DFT results

When the magnesium-vacancy pair (MgAl–VN) in aluminum nitride (AlN) (charge +1, spin 1/2, about Cs symmetry, nucleus: Al with 4 N at 1.86 to 1.92 Å, 2.97 Å from the atom with the most spin, mean of 2 alike) is calculated with DD-PBE0 on HSE06 geometries, the ²⁷Al nuclear quadrupole coupling constant (NQCC) is -3.48 MHz and the integrated spin magnetization in the atom's Voronoi volume is 0.004 electrons.

We ran RPBE//rev-vdW-DF2 on the reaction HfCpNCl2* → HfCpCl2* + N* on Hf/N-terminated HfN(100) (remark: the saddle has no imaginary mode on a rigid slab) and found that its activation barrier relative to the adsorbed reactant is 2.04 eV.

We ran r²SCAN on HSE06 geometries on the sulfur-vacancy pair (SGe–VGe) in germanium (Ge) (at the measured lattice, charge +1, spin 1/2, about Cs symmetry, nucleus: Ge with 4 Ge at 2.44 to 2.48 Å, 2.48 Å from the atom with the most spin, mean of 2 alike) (remark: probably depends on the cell's size; sensitive to the k-mesh) and found that its integrated spin magnetization in the atom's Voronoi volume is 0.042 electrons.

When a Mo vacancy near the interface of amorphous HfO2 on monolayer MoS2 (distance 3.1 Å from interface 2 into the MoS2 monolayer, site bonded to 6 S atoms) is calculated with HSE06+D3(BJ) (remark: one site in one model; one charge is only metastable; the carrier is trapped on other atoms nearby; not converged with the cell's size; this method missed its lab check), the Fermi level at the -2/-3 charge-state crossover, relative to the monolayer MoS2 VBM is 2.14 eV, the thermodynamic (-2/-3) charge-state transition level below the CB minimum of single-layer MoS2 is -0.02 eV, the trap energy ET − EV for the -2/-3 transition, with respect to the a-HfO2 valence band is 3.06 eV and the (-2/-3) charge transition level below the CBM of amorphous HfO2 is 2.49 eV.

When an In atom (bonded to 6 O; 3.08 Å from the defect) at interstitial H (charge -1; as a hydroxyl; nearest metals Zn at 2.5 Å, Zn at 2.5 Å, Zn at 2.7 Å, Ga at 2.8 Å and In at 3.1 Å) in amorphous In-Ga-Zn-O (In:Ga:Zn = 1:1:2) is calculated with r²SCAN (remark: not checked against measurements; a learned potential made the glass; it may ionize in a larger cell; metals trap two of the electrons, and in HSE06 such forms are almost never as stable as charge +1; includes a lasting rearrangement of the glass; without the cell's charged background, about 0.2 eV higher per unit of positive charge; with the core hole its sign may differ), the initial-state In 1s core-level shift (CLS) from the mean In binding energy in the defect-free film is -0.09 eV and the defect-induced initial-state shift in the In 1s binding energy of the same atom is -0.19 eV.

We ran harmonic transition-state theory on r²SCAN+rVV10//rev-vdW-DF2 on the reaction Ru(CH3C(CH)CHC(CH2)CH3)* → Ru* + CH3C(CH)CHC(CH2)CH3* on Ru(10-15) precovered with 13.3 O per nm² (1.35 nm² surface supercell) (remark: the same calculation in rev-vdW-DF2 missed its lab check on clean surfaces' barriers; the layer rearranges into a higher form than its reference, and a lower one may exist; the search may have missed a lower arrangement of the layer) and found that its log10 of the forward rate constant in s⁻¹ at 200 °C is -41.9, its log10 of the forward rate constant in s⁻¹ at 300 °C is -32.2, its log10 of the forward rate constant in s⁻¹ at 400 °C is -25.5 and its log10 of the reverse rate constant in s⁻¹ at 300 °C, per site at unit coverages is -26.6.

We ran r²SCAN with a full core hole on an O atom (of a hydroxyl; neighbours Ga at 1.87 Å (which has 4 O), In at 2.25 Å (6 O); H at 0.971 Å; 0.97 Å from the defect) at interstitial H (charge +1; as a hydroxyl; nearest metals Ga at 2.3 Å, In at 2.8 Å, Ga at 3.0 Å, Zn at 3.1 Å and Ga at 3.2 Å) in amorphous In-Ga-Zn-O (In:Ga:Zn = 1:4:1) (broadened by 1 eV, energy scale aligned to the experimental peak of ZnO) (remark: such values missed their lab check; a learned potential made the glass; includes a lasting rearrangement of the glass) and found that its onset energy of the oxygen K-edge NEXAFS spectrum at the 0.25 Mb level is 533.98 eV, its E_centroid (O K-edge XAS, 528–548 eV) is 539.10 eV, its energy position of peak 1 of 2 in the O K-edge X-ray absorption near-edge structure is 535.9 eV and its energy of the 2nd of 2 peaks in the O K-edge XANES is 539.3 eV.

We ran r²SCAN on an O atom (bonded to 3 Ga at 1.84 to 2.27 Å) in a-InGaO (In:Ga = 1:1) (defect-free, melt-quenched sample 7) (remark: such values missed their lab check; a learned potential made the glass) and found that its C_Q(¹⁷O) is 4.49 MHz and its EFG tensor asymmetry is 0.24.

When a parallel bilayer of H-WTe2 on ZrS2 in AbC AbA stacking (sites lettered from the bottom, anions in capitals, strained to a common lattice) is calculated with r²SCAN+rVV10 (remark: not checked against measurements; rough, as the gap is nearly or fully closed), the interlayer separation measured between the facing planes of atoms is 3.233 Å, the out-of-plane potential difference (top minus bottom, in vacuum) is 461.1 mV, the interlayer C-mode frequency (rigid-layer approximation) is 17.3 cm-1, the rigid-layer LBM frequency is 31.3 cm-1 and the net number of electrons transferred per unit area from the lower layer to the upper layer is -13.02 ×10¹² cm⁻².

We ran LDA + Landauer transport on the Mn impurity in a Σ3 [1-10](112) symmetric tilt boundary of FCC Ir (sitting substitutionally on Ir positions, solute excess counted as 5.52 solute atoms per nm²) (remark: the same calculation in r2SCAN missed its lab check on pure metals' clean boundaries; what a magnetic solute adds depends strongly on the functional; may not be converged) and found that its specific resistance of the spin-up channel is 1.19 fΩ m² and its spin-down RA product is 1.65 fΩ m².

When wet-etch acid hydrolysis of the Si-C bond of Si(OH)3-C6H5 by H3O⁺ in water (cluster model of a low-κ film as made or after plasma) (extra explicit H2O: 3, etchant: 1 mol/L, pathway: direct, no adduct) is calculated with ωB97M-V/C-PCM//B3LYP-D4 (remark: this method missed its lab check; the change with temperature is unreliable; probably too high, as the hydronium must stay beside the bond), the base-10 logarithm of the per-bond Eyring rate in s⁻¹ at 80 °C and an etchant concentration of 1 mol L⁻¹ is -7.6 and the base-10 logarithm of the per-bond Eyring rate in s⁻¹ at 160 °C and an etchant concentration of 1 mol L⁻¹ is -5.7.

When the silicon-nitrogen pair (Si_Ga–N_i) in gallium nitride (GaN) (charge +1, Cs symmetry, local vibrational mode: the 7th highest of 11, mostly of atoms other than the defect's N and Si, in a phonon gap) is calculated with r²SCAN (remark: its lab check passed, but had no case like this), the harmonic wavenumber ν̃ is 513 cm-1.